* tetragonal V11ReSi4 (P-4m2): DFT-r2SCAN volume 13 Å3/atom
* tetragonal PbLa2S4 (I-42d): DFT-HSE06 electron density-of-states effective mass (HSE06) 1.04 m0, electron complexity factor (HSE06) 2.3, minimum eigenvalue of the electron effective mass tensor at the HSE06 level 0.31 m0, me* (HSE06, heaviest direction) 1.10 m0, minimum same-k energy spacing from the lowest conduction band to the next near the conduction band minimum in HSE06 0.54 eV, assured electron complexity factor (HSE06) 2.3
* tetragonal Nd2NiRh3Ge4 (P-4m2): r2SCAN with the coupling to phonons Sommerfeld constant γ from r2SCAN 34.28 mJ/(mol K²)
* orthorhombic Cs3AlBi2(0 1 0) slab (Immm): r2SCAN+rVV10 surface energy 0.2 J m⁻²